Computed values

r2SCAN+SOC gives the (110) surface of IrRhAl2 (Fm-3m) (10.5 Å film) a WF of 5.04 eV.
r²SCAN predicts that Pd2P (111) (Fm-3m, cubic) (19.6 Å film) has a WF of 4.36 eV.
r²SCAN gives a (001)-oriented film of Ir3FeRu (about 10 Å thick (on the ordered crystal's own axes), with Pd for the outermost Ir) (remark: doubtful) a WF of 4.97 eV.
r2SCAN+rVV10 predicts that Cu2Ni (0001) (P-3m1, trigonal) (12.2 Å film) (remark: doubtful) has a WF of 5.04 eV.
GGA-PBEsol predicts that WScO4 (010) (Cmmm, orthorhombic) (13.9 Å film) has a WF of 4.41 eV.
MS-B86bl gives the (0001) surface of V2WMo2 (R-3m) (4.4 Å film) a WF of 3.47 eV.
GGA-PBEsol predicts that a (001) film of BaIr4In6 (about 10 Å thick (on the ordered crystal's own axes), with Mg for the outermost In) has a WF of 3.23 eV.
r²SCAN predicts that InNb2Ti2 (010) (C2/m, monoclinic) (11.1 Å film) has a WF of 4.15 eV.